Task: estimate the DFT-r2SCAN result for AgAu7Ga2 (I4/mmm).
Answer: average partial charge on silver by Bader partitioning 0.30 e, average partial charge on gold by Bader partitioning -0.28 e and average partial charge on gallium by Bader partitioning 0.81 e